First-principles data

We ran ωB97X-D3(BJ) on gaseous ScCl3(NCMe)⁺ (doublet, cation of: (acetonitrile)trichloroscandium) and found that its shortest centre–ligand Sc–Cl bond distance is 2.218 angstrom, its longest Sc(center)–Cl(ligand) distance is 2.371 angstrom, its d(Sc–N) is 2.186 angstrom, its smallest ∠(Cl–Sc–Cl) is 67 deg, its largest angle subtended at Sc by two Cl atoms is 122 deg and its smallest Cl–Sc–N bond angle is 111 deg.

We ran DFT (r2SCAN) on Ag at the Σ19 (331)[1-10] symmetric tilt grain boundary in fcc Cu (substituting for Cu, 3.59 solute atoms per nm²) and found that its minimum Ag–Cu separation is 2.50 angstrom, its min. Ag-Ag interatomic distance, d_min is 2.53 angstrom, its Q_Bader of solute Ag is -0.05 e and its increase in normal expansion over the pure, solute-free grain boundary is 0.20 angstrom.